Calculated properties

Formula & Space group & Case & Theory & Remark & Result \\
\hline
InCdPSe & R3m & -1.5% uniaxial strain along [0001] & DFT-HSE06 & - & calculated E$_{gap}$ 1.33 eV \\
Mg2SnSiAs4 & I-4 & - & HISS & - & calculated direct gap E$_g$,dir 2.320 eV; harmonic average of the effective mass of holes over crystal directions 0.320 m₀ \\
CuZr$_2$Hf & P4/mmm & -0.8% biaxial strain in the (001) plane & DFT-r2SCAN & - & calculated E$_{gap}$ 0.00 eV \\
GaCu$_2$CaGe & I4mm & - & DFT-r2SCAN & - & c-axis resistivity scaling figure of merit (ρ$_{0λ}$) 9.586 10⁻¹⁶ Ω m² \\
ZnHg$_3$Se$_2$Te$_2$ & Pmm2 & - & HSEsol & - & calculated direct gap E$_g$,dir 0.179 eV \\
LuFrTe$_2$ & P6$_3$/mmc & - & DFT-HSE06 & - & calculated E$_{gap}$ 2.05 eV \\
sinoite (Si$_2$N$_2$O) & - & -4.5% biaxial strain in the (010) plane, other dimensions held & DFT-r2SCAN & - & strain energy 53.79 meV atom⁻¹; direction-averaged in-plane stress σ$_{ip}$ (positive for tension) -16.58 GPa \\
Pd$_8$V$_3$Nb & C2/m & - & DFT-PBEsol & - & average DOS within approximately ±0.4 eV of the Fermi level 0.789 states/eV per atom \\
LaAt3 & Cmcm & - & HSE06+D3(BJ) & - & E$_{form}$ -1.82 eV/atom \\
Ti$_3$TaHf$_2$N$_6$ & R32 & - & DFT-PBEsol & - & E$_{form}$ -1.71 eV/atom \\
Sr4Te2BrCl3 & Cm & - & DFT-PBEsol & without LO-TO splitting & highest-frequency Γ mode without LO–TO splitting 182 1/cm \\
Mg$_2$GeO$_4$ & Fd$\bar{3}$m & +2% biaxial strain in the (001) plane, other dimensions held & DFT (LDA) & - & strain energy 9.586 meV atom⁻¹; direction-averaged in-plane stress σ$_{ip}$ (positive for tension) 7.634 GPa \\
ordered Sc$_{0.5}$Al$_{0.5}$N & P$\bar{4}$m2 & -1% biaxial strain in the (110) plane & WC & - & calculated direct gap E$_g$,dir 2.822 eV \\
AgCuY & Cmcm & - & r²SCAN+rVV10 & - & E$_{form}$ -0.24 eV/atom \\
Pb$_4$GeSe$_3$Te$_2$ & R3m & on the lattice of Pb4SnSe3Te2 & DFT-HSE06 & doubtful: the cells may differ in a second way, such as a distortion that only some of them made, so their differences needn't come from the stated change & calculated E$_{gap}$ 1.03 eV \\
InSc$_7$ & Fm$\bar{3}$m & - & sX-LDA & - & average DOS within approximately ±0.2 eV of the Fermi level 0.887 states/eV per atom \\